Computed values

r2SCAN run on stoiberite (Cu5V2O10), (10-2) slab, outermost layer 0.5 O (out of 2 O), subsurface Cu (out of Cu2O), a half-occupied layer of O, Cu, O, a half-occupied layer of O, CuO (out of Cu2O), 1.5 O (out of 2 O) and VO finished: local moment on the copper atoms nearest the surface = 0.49 Bohr magnetons
r2SCAN run on Y5Ru2O12 (C2/m), (100) slab, outermost layer Y, subsurface Y and 2 O finished: local moment on the ruthenium atoms nearest the surface = 1.27 Bohr magnetons
r2SCAN run on D019 Co3Pt, (10-11) slab, outermost layer 2 Co, subsurface CoPt finished: local moment on the cobalt atoms nearest the surface = 2.09 Bohr magnetons, local moment on the platinum atoms nearest the surface = 0.38 Bohr magnetons
r2SCAN run on Co2Ir3 (R-3m), (10-11) surface, ending in half a plane of Ir over Ir and Co finished: local moment on the cobalt atoms nearest the surface = 2.12 Bohr magnetons
r2SCAN run on UPd2Ge2 (I4/mmm), (001) slab, outermost layer a half-occupied layer of U, subsurface Ge finished: local moment on the uranium atoms nearest the surface = 2.62 Bohr magnetons
r2SCAN run on rhombohedral Cr2Se3 (R-3), (11-26) slab, outermost layer 3 Se, subsurface Cr finished: local moment on the chromium atoms nearest the surface = 2.89 Bohr magnetons
r2SCAN run on paramontroseite VO2 (Pnma), (101) surface, ending in O over VO finished: local moment on the vanadium atoms nearest the surface = 0.78 Bohr magnetons
r2SCAN run on Sr2Cu(BO3)2 (P21/c), (21-1) slab, outermost layer O (out of BO2), subsurface O (out of BO), B (out of BO), BO (out of BO2) and Sr2O2 finished: local moment on the copper atoms nearest the surface = 0.66 Bohr magnetons
r2SCAN run on Cu[B(OH)4]Cl (P4/n), (001) surface, ending in Cl over 4 H finished: local moment on the copper atoms nearest the surface = 0.72 Bohr magnetons
r2SCAN run on CuCo(PO4)2 (P21/m), (010) surface, ending in O over O and CuCoP2O4 finished: local moment on the cobalt atoms nearest the surface = 2.80 Bohr magnetons
r2SCAN run on NdMn2Si2 (I4/mmm), (103) slab, outermost layer Mn, subsurface Si (remark: 4f moments left out) finished: local moment on the manganese atoms nearest the surface = 3.84 Bohr magnetons
r2SCAN+rVV10 run on VS3 (P21/m), (001) surface, ending in 2 S over V finished: local moment on the vanadium atoms nearest the surface = 1.07 Bohr magnetons
r2SCAN+rVV10 run on C24H32CuN4O6 (P-1), (111) slab, outermost layer H, subsurface a half-occupied layer of H, C (out of CH), C (out of CH), H, a half-occupied layer of C, C, H, H (out of CH), H (out of CH), C, CO, a half-occupied layer of H and C2H3ON finished: local moment on the copper atoms nearest the surface = 0.66 Bohr magnetons
r2SCAN run on GdYO3 (Pnma), (012) surface, ending in YO over O finished: local moment on the gadolinium atoms nearest the surface = 6.76 Bohr magnetons
r2SCAN run on CuCrHfS4 (Imma), (110) slab, outermost layer a half-occupied layer of Cu, subsurface S finished: local moment on the chromium atoms nearest the surface = 2.69 Bohr magnetons
r2SCAN run on GdNi3 (R-3m), (0001) slab, outermost layer a half-occupied layer of Ni, subsurface Gd finished: local moment on the gadolinium atoms nearest the surface = 7.17 Bohr magnetons, local moment on the nickel atoms nearest the surface = 0.35 Bohr magnetons